HfPt2Se6 in P-3m1 by r2SCAN+rVV10 → DOS near EF (about ±0.2 eV) 0.089 states/eV per atom
MoTiTe4 in C2/m, [010] axis strained uniaxially by -1% by rev-vdW-DF2 → mean atomic volume 25.8 Å3/atom
TiZr2Pb3O9 in Amm2 by DFT (PBE) → lattice parameter a 4.103 Å, b 5.826 Å, c-axis lattice parameter 17.94 Å, density 7.713 g/cm³, mean nearest-neighbour (NN) spacing 2.072 Å
Al2PAs in Cm, biaxial ε∥ = -1.6%, (001) plane by DFT (PBE) → harmonic mean of the directional hole effective masses 0.299 mₑ, ΔE vs. the undeformed cell 6.185 meV per atom, mean in-plane stress (negative in compression) -2.814 GPa